Relaxed structures from a DFT study of the gas-phase ligand exchange Rh(EtCp)(CO)2 + AlCl3 → RhCl(CO)2 + Al(EtCp)Cl2

They can include metastable forms and fragments. Learned potentials proposed many of the starting structures.

The reactants' complex (1 Al, 9 C, 3 Cl, 9 H, 2 O and 1 Rh atoms, singlet), relaxed in ωB97X-D3(BJ):
25
pbc="F F F"
Rh 0.473 0.888 -0.565
C -2.695 -0.812 1.092
H -3.456 -1.605 1.069
H -2.853 -0.177 0.206
H -2.885 -0.199 1.987
C -1.296 -1.421 1.107
H -1.176 -2.045 2.009
H -1.154 -2.093 0.248
C -0.17 -0.421 1.113
C -0.229 0.942 1.615
H -1.129 1.454 1.952
C 1.061 1.492 1.543
H 1.347 2.508 1.814
C 1.949 0.48 1.005
H 3.019 0.588 0.831
C 1.2 -0.714 0.817
H 1.587 -1.673 0.474
C -1.051 0.838 -1.69
O -1.985 0.814 -2.335
C 1.391 2.159 -1.636
O 1.956 2.949 -2.221
Al 1.367 -0.706 -2.301
Cl 0.271 -2.517 -2.07
Cl 1.019 0.175 -4.203
Cl 3.439 -0.902 -1.862

An intermediate (1 Al, 9 C, 3 Cl, 9 H, 2 O and 1 Rh atoms, singlet), relaxed in ωB97X-D3(BJ):
25
pbc="F F F"
Rh 0.106 1.651 -0.822
C -2.464 -1.437 -0.478
H -3.43 -1.962 -0.538
H -1.849 -1.747 -1.336
H -2.658 -0.357 -0.582
C -1.751 -1.744 0.845
H -2.418 -1.489 1.687
H -1.555 -2.825 0.921
C -0.453 -0.999 1.004
C -0.356 0.434 1.196
H -1.203 1.065 1.478
C 0.998 0.798 1.237
H 1.417 1.737 1.603
C 1.796 -0.413 1.032
H 2.738 -0.523 1.589
C 0.824 -1.503 0.967
H 1.087 -2.554 0.824
C -0.1 2.529 -2.48
O -0.204 3.041 -3.486
C -0.335 3.2 0.091
O -0.596 4.143 0.673
Al 2.54 -0.299 -0.843
Cl 3.49 1.57 -1.172
Cl 0.697 -0.312 -2.083
Cl 3.681 -2.004 -1.327
